Calculated properties

Formula & Space group & Case & Functional & Remark & Result \\
\hline
Rh$_{3}$Co$_{3}$Ru$_{2}$ & P2/m, #10 & - & DFT-PBEsol & - & magnetic moment per atom 0.4 μB per atom \\
HfZr$_{2}$Au & P4/mmm, #123 & - & SevenNet-l3i5 (machine-learned potential) & - & average volume per atom 22 A^3/atom \\
MgHgI2 & R-3m & (11-20) surface, 8.2 Å film & DFT-r2SCAN & doubtful: the cells may differ in a second way, such as a distortion that only some of them made, so their differences needn't come from the stated change & γ$_{surf}$ 0.1 J/m2 \\
Ga$_{3}$PAsSb & P1, #1 & neutral phosphorus-site vacancy (V$_{P}$) (site 1 of 2), supercell size: 24 atoms, reference: pure elements & DFT-r2SCAN & - & defect formation enthalpy ΔH$_{f}$ 3.4 eV \\
BeHgS$_{2}$ & I$\bar{4}$2d, #122 & - & DFT-r2SCAN & - & average volume per atom 19 A^3/atom \\
CaPd$_{2}$PAs & I4mm, #107 & - & DFT-HSE06 & - & density of electronic states g(E) within roughly 0.4 eV on either side of the Fermi level 0.309 states/eV per atom \\
CaNi$_{4}$O$_{8}$ & R$\bar{3}$m, #166 & silicon on the oxygen site (Si$_{O}$) (site 1 of 2), site fraction 1/16 & DFT-r2SCAN & doubtful: a label or description may not fit the structure that was computed & substitutional energy -4.4 eV \\
Sc5Pt4Ga & P4/mmm & - & DFT-PBEsol & - & B$_{0}$ 129 GPa \\
AsSe$_{2}$ & - & neutral selenium-site vacancy (V$_{Se}$) (next to 1 As) in a sheet, supercell size: 30 atoms & HISS & - & calculated widest band gap in the vicinity of the Fermi level 1.909 eV; calculated ε(lowest unoccupied) − ε(highest occupied) 1.909 eV \\
AgLaCdF$_{6}$ & P$\bar{6}$, #174 & - & DFT-HSE06 & doubtful & reciprocal of the direction-averaged inverse hole effective mass 8.776 m_e \\
scheelite-type scandium vanadate & - & palladium on the vanadium site (Pd$_{V}$), site fraction 1/4 & DFT-PBEsol & - & net spin magnetic moment per cell 1 μB; largest local magnetic moment (spin contribution) 0.255 μB \\
ordered PbSe$_{0.5}$Te$_{0.5}$ & P2/m, #10 & antimony on the selenium site (Sb$_{Se}$) (site 2 of 2), site fraction 1/6 & DFT-PBEsol & - & substitutional energy 1.6 eV \\
InGa2As3 & C2 & (100) surface, 6.1 Å film & DFT-HSE06 & - & calculated minimum vertical band gap 0.943 eV \\
FrNa$_{2}$SbS$_{4}$ & I$\bar{4}$2m, #121 & (100) facet, thickness t = 11.0 Å & DFT-r2SCAN & - & EA 3.4 eV \\
Rh$_{2}$CoCu$_{2}$Al$_{5}$ & Amm2, #38 & - & DFT-r2SCAN & - & magnetic moment per atom 0.1 μB per atom \\
HfZrCS & P$\bar{3}$m1, #164 & selenium on the sulfur site (Se$_{S}$), site fraction 1/8 & SG4 & - & density of electronic states g(E) within roughly 0.4 eV on either side of the Fermi level 0.217 states/eV per atom \\
Ca$_{2}$MgAu & P4/mmm, #123 & (110) facet, thickness t = 10.2 Å & DFT-r2SCAN & - & WF 2.8 eV \\
ZnGa$_{2}$S$_{2}$Se$_{2}$ & P1, #1 & - & PET-OMat-S (machine-learned potential) & - & average volume per atom 23 A^3/atom \\
RuRh$_{3}$Co$_{2}$ & P3m1, #156 & (11$\bar{2}$0) facet, thickness t = 5.3 Å & DFT-HSE06 & - & calculated E$_{g}$ 0.0 eV \\
Cs$_{2}$NbSeCl$_{5}$ & I4mm, #107 & (100) facet, thickness t = 14.6 Å & DFT-HSE06 & - & calculated E$_{g}$ 2.8 eV \\
Mg$_{3}$Rh$_{2}$Cu & P4/mmm, #123 & - & PET-OMAD-S (machine-learned potential) & - & average volume per atom 15 A^3/atom \\
ordered ZrRhIn$_{0.25}$Ga$_{0.75}$ & Imm2, #44 & - & DFT (LDA) & - & density of electronic states g(E) within roughly 0.4 eV on either side of the Fermi level 0.745 states/eV per atom \\
TaPd & P4/nmm, #129 & calcium on the palladium site (Ca$_{Pd}$), site fraction 1/16 & SG4 & - & density of electronic states g(E) within roughly 0.4 eV on either side of the Fermi level 0.727 states/eV per atom \\
Sn$_{3}$Ge$_{3}$SeS$_{3}$Te$_{2}$ & Cm, #8 & - & DFT-HSE06 & - & calculated E$_{g}$ 0.3 eV \\
Cu2SiS3 & Fdd2 & (010) surface, 5.5 Å film & r2SCAN+D3(BJ)-ATM & - & E$_{vac}$ − E$_{VBM}$ 5.4 eV \\
La$_{2}$PbI$_{2}$ & P$\bar{3}$m1, #164 & - & rVV10 & - & lowest zone-center optical phonon frequency (negative if imaginary) 52.39 cm-1 \\
Ba5Rh2Au & Fmmm & - & SOGGA & - & density of electronic states g(E) within roughly 0.4 eV on either side of the Fermi level 0.663 states/eV per atom \\
Cr$_{4}$Ni & Fmmm, #69 & (010) facet, thickness t = 7.7 Å & DFT-PBEsol & - & density of electronic states g(E) within roughly 0.2 eV on either side of the Fermi level 1.156 states/eV per atom \\
Pb3SnSe2Te2 & P4mm & - & DFT-HSE06 & - & calculated widest band gap in the vicinity of the Fermi level 0.301 eV; calculated ε(lowest unoccupied) − ε(highest occupied) 0.301 eV \\
YPt$_{2}$Al & R$\bar{3}$m, #166 & (11$\bar{2}$0) facet, thickness t = 8.7 Å & r2SCAN+D3(BJ)+SOC & - & WF 4.3 eV \\
Nb$_{2}$TiC$_{3}$ & C2/m, #12 & (010) facet, thickness t = 9.3 Å & DFT-HSE06 & - & calculated E$_{g}$ 0.0 eV \\
Hf2NiAsP & P63/mmc & (10-10) surface, 6.5 Å film & DFT-PBEsol & - & WF 4.0 eV \\